First-principles data

Crystal & Space group & Case & Method & Remark & Result \\
\hline
zinc-blende gallium antimonide & - & Si$_\text{Sb}$-V$_\text{Sb}$ complex, charge +2, Cs symmetry, local vibrational mode: the 3rd highest of 3, mainly a stretch of Ga-Si & r2SCAN & - & isotope shift of the harmonic wavenumber (³⁰Si in place of ²⁸Si at the defect's Si) -8.0 cm-1 \\
wurtzite gallium nitride & - & Zn$_\text{Ga}$-Be$_\text{i}$ complex, charge +1, Cs symmetry, local vibrational mode: the 5th highest of 7, in a phonon gap & r2SCAN & its lab check passed, but had no case like this & isotope shift of the harmonic wavenumber (¹⁵N in place of ¹⁴N at an N 1.75 Å from the defect's Be) -3.0 cm-1 \\
wurtzite ZnO & P63mc & Ag on Zn's site next to N on O's site, charge +2, C1 but nearly Cs symmetry, local vibrational mode: the only one, mainly a stretch of O-N & r2SCAN & its lab check passed, but had no case like this & isotope shift of the harmonic wavenumber (¹⁵N in place of ¹⁴N at the defect's N) -24.0 cm-1; isotope shift of the harmonic wavenumber (¹⁸O in place of ¹⁶O at an O 1.27 Å from the defect's N) -34.5 cm-1 \\
zinc-blende aluminum arsenide & - & O$_\text{As}$ center, charge -1, Cs symmetry, local vibrational mode: the 7th highest of 8, mostly of atoms other than the defect's O, in a phonon gap & r2SCAN & its lab check passed, but had no case like this & isotope shift of the harmonic wavenumber (¹⁸O in place of ¹⁶O at the defect's O) -0.9 cm-1 \\
zinc-blende Si$_{0.5}$Ge$_{0.5}$ & - & P$_\text{Ge}$-O$_\text{i}$ complex, an ordered alloy, charge -1, C2v symmetry, local vibrational mode: the 8th highest of 8, in a phonon gap & r2SCAN & its lab check passed, but had no case like this & isotope shift of the harmonic wavenumber (¹⁸O in place of ¹⁶O at the defect's O) -4.1 cm-1 \\
zinc-blende InP & F-43m & O on P's site next to interstitial H, charge +2, Cs symmetry, local vibrational mode: the 2nd highest of 5, a bend or wag of H across its bond to O & r2SCAN & the structure may be metastable in r2SCAN & isotope shift of the harmonic wavenumber (D in place of the defect's H) -257.4 cm-1; harmonic H/D wavenumber ratio (D in place of the defect's H) 1.388; isotope shift of the harmonic wavenumber (¹⁸O in place of ¹⁶O at the defect's O) -1.6 cm-1 \\
monoclinic gallium oxide & - & Ca$_\text{Ga}$-Si$_\text{Ga}$ complex, charge 0, at a 6-fold site of Ga and a 4-fold site of Ga, C1 symmetry, local vibrational mode: the 3rd highest of 4, mainly a stretch of O-Si & r2SCAN & its lab check passed, but had no case like this; may lie within the host's longitudinal optical band & isotope shift of the harmonic wavenumber (³⁰Si in place of ²⁸Si at the defect's Si) -8.6 cm-1; isotope shift of the harmonic wavenumber (¹⁸O in place of ¹⁶O at an O 1.66 Å from the defect's Si) -10.1 cm-1 \\
cubic boron arsenide & F$\bar{4}$3m & C$_\text{As}$-V$_\text{B}$ complex, charge -1, C3v symmetry, local vibrational mode: the 5th highest of 5, 2-fold degenerate, in a phonon gap & r2SCAN & its lab check passed, but had no case like this; the ground state's spin is unsure; another spin is lower in r2SCAN & isotope shift of the harmonic wavenumber (¹³C in place of ¹²C at the defect's C) -5.2 cm-1 \\
zinc-blende gallium phosphide & F$\bar{4}$3m & O$_\text{P}$-V$_\text{Ga}$ complex, charge -2, C3v symmetry, local vibrational mode: the highest of 2, 2-fold degenerate & r2SCAN & the cell may be too small & isotope shift of the harmonic wavenumber (¹⁸O in place of ¹⁶O at the defect's O) -20.7 cm-1 \\
bixbyite indium oxide & Ia$\bar{3}$ & W$_\text{In}$-O$_\text{i}$ complex, charge +1, C1 symmetry, local vibrational mode: the highest of 5, mainly a stretch of W-O & r2SCAN & its lab check passed, but had no case like this & isotope shift of the harmonic wavenumber (¹⁸O in place of ¹⁶O at the defect's O) -24.6 cm-1; isotope shift of the harmonic wavenumber (¹⁸O in place of ¹⁶O at an O 2.39 Å from the defect's O) -8.8 cm-1 \\
α-quartz germanium dioxide & - & F$_\text{O}$-Si$_\text{Ge}$ complex, charge +1, C1 symmetry, local vibrational mode: the 3rd highest of 9 & r2SCAN & its lab check passed, but had no case like this; may lie within the host's longitudinal optical band & isotope shift of the harmonic wavenumber (³⁰Si in place of ²⁸Si at the defect's Si) -3.8 cm-1 \\
tungstenite (tungsten disulfide) & P6$_{3}$/mmc & N$_\text{S}$-Ta$_\text{W}$ complex, 2H polytype, at the measured lattice, charge -1, Cs symmetry, local vibrational mode: the highest of 4 & r2SCAN & - & isotope shift of the harmonic wavenumber (¹⁵N in place of ¹⁴N at the defect's N) -19.2 cm-1 \\
zircon-type ZrSiO$_{4}$ & - & Al$_\text{Si}$-H$_\text{i}$ complex, charge 0, C1 symmetry, local vibrational mode: the 2nd highest of 4, a bend or wag of H across its bond to O & r2SCAN & may lie within the host's longitudinal optical band & isotope shift of the harmonic wavenumber (¹⁸O in place of ¹⁶O at an O 0.98 Å from the defect's H) -2.5 cm-1 \\
4H-silicon carbide & P6$_{3}$mc & As$_\text{Si}$-N$_\text{i}$ complex, 4H polytype, charge 0, C1 symmetry, local vibrational mode: the 2nd highest of 2 & r2SCAN & may lie within the host's longitudinal optical band & isotope shift of the harmonic wavenumber (¹⁵N in place of ¹⁴N at the defect's N) -7.3 cm-1 \\
HfO2 & Pca21 & Si on Hf's site next to Sr on Hf's site, charge -2, C1 symmetry, local vibrational mode: the highest of 3 & r2SCAN & its lab check passed, but had no case like this & isotope shift of the harmonic wavenumber (³⁰Si in place of ²⁸Si at the defect's Si) -6.0 cm-1 \\
monoclinic zirconia & P2$_{1}$/c & C$_\text{O}$-Ca$_\text{Zr}$ complex, charge +4, at a 3-fold site of O, C1 symmetry, local vibrational mode: the 2nd highest of 4 & r2SCAN & its lab check passed, but had no case like this & isotope shift of the harmonic wavenumber (¹³C in place of ¹²C at the defect's C) -40.8 cm-1 \\
zinc-blende GaAs & F-43m & vacancy of As next to interstitial H, charge 0, Cs symmetry, local vibrational mode: the 2nd highest of 3, a bend or wag of H across its bond to Ga & r2SCAN & the cell may be too small; less sure, as it changed much with one k-point & isotope shift of the harmonic wavenumber (D in place of the defect's H) -148.8 cm-1; harmonic H/D wavenumber ratio (D in place of the defect's H) 1.388 \\
CuAu-I ordered In$_{0.5}$Ga$_{0.5}$As & - & V$_\text{In}$-H$_\text{i}$ complex, In and Ga in alternate (001) planes (the real alloy is mostly random), charge -2, Cs symmetry, local vibrational mode: the highest of 3, mainly a stretch of As-H & r2SCAN & - & isotope shift of the harmonic wavenumber (D in place of the defect's H) -620.5 cm-1; harmonic H/D wavenumber ratio (D in place of the defect's H) 1.405 \\
magnesium oxide & Fm$\bar{3}$m & B$_\text{Mg}$ center, charge +1, C3v symmetry, local vibrational mode: the 2nd highest of 3, mostly of atoms other than the defect's B & r2SCAN & its lab check passed, but had no case like this & isotope shift of the harmonic wavenumber (¹⁰B in place of ¹¹B at the defect's B) 2.2 cm-1 \\
rhombohedral LaAlO3 & R-3c & N on O's site next to Si on Al's site, charge +4, C1 symmetry, local vibrational mode: the 4th highest of 5 found about its light atoms & r2SCAN & its lab check passed, but had no case like this & isotope shift of the harmonic wavenumber (¹⁵N in place of ¹⁴N at the defect's N) -9.7 cm-1 \\